r2SCAN+rVV10 run on P63/mmc Os(0001) on F-43m ZnSe(111)A (remark: this method failed a lab check: work of separation) finished: ideal work of separation = 1.65 J m-2
r2SCAN+rVV10 run on WSe2(0001) [P63/mmc] covered by Ti(0001) [P63/mmc] finished: minimum atom–atom distance between film and substrate = 2.56 Å, interfacial dipole = 0.429 eV
r2SCAN run on ZrTa2C2 (Immm), (001) facet finished: workfunction = 2.6 eV
r2SCAN run on Fe5Co4Al (P4/nmm) finished: enthalpy of formation = -0.3 eV per atom